{"compound": "monoclinic Cd2 Mg2 Se3 Te1", "space_group": "C2", "system": "Sb substituting for Se (site 2 of 2), substitution level 1/12", "method": "r2SCAN", "remark": "doubtful", "computed width of the largest electronic gap close to E_F [eV]": 1.355}